Computed values

Mo-on-Mo(110) thermal ALD (MoH(C5H5)(CO)3 → H2O2), doses: 10 Pa for 2 s then 100 Pa for 10 s, with 5 s purges; a mean-field microkinetic model on rev-vdW-DF2 (worse than guessing on published processes) (remark: this model missed its lab check; the model has no sink for the precursor's carbon, so any that stays limits growth; saturation is unsure, as dense layers rebuild the surface; self-limited growth); net GPC (Mo, 400 °C): 3.8 atoms/nm²
thermal ALD of Mo3Si on Si-terminated Mo3Si(110) from MoOCl4, then SiH3CH3, doses: 10 Pa for 2 s then 100 Pa for 10 s, with 5 s purges; a mean-field microkinetic model on RPBE//rev-vdW-DF2 (worse than guessing on published processes) (remark: this model missed its lab check; some by-products' volatility is assumed; saturation is unsure, as dense layers rebuild the surface; etching, with solid SiO2 favoured; that may be false, as this functional puts deposition too far uphill; etching may be this functional's error); net GPC (Mo, 100 °C): -2.6 atoms/nm²; net GPC (Si, 100 °C): -0.86 atoms/nm²
thermal ALD of MoSi2 on the Si-terminated (112) face of MoSi2 in its tetragonal structure (MoO2Br2 pulse then Si2H6 pulse), doses: 10 Pa for 2 s then 100 Pa for 10 s, with 5 s purges; a mean-field microkinetic model on optB88-vdW//rev-vdW-DF2 (worse than guessing on published processes) (remark: this model missed its lab check; some by-products' volatility is assumed; saturation is unsure, as dense layers rebuild the surface; no growth of MoSi2, with solid SiO2 favoured; that may be false, as this functional puts deposition too far uphill; not yet steady); net GPC (Mo, 100 °C): 0.00 atoms/nm²; net GPC (Si, 100 °C): 0.025 atoms/nm²; net GPC (Mo, 200 °C): 0.017 atoms/nm²; net GPC (Si, 200 °C): 0.034 atoms/nm²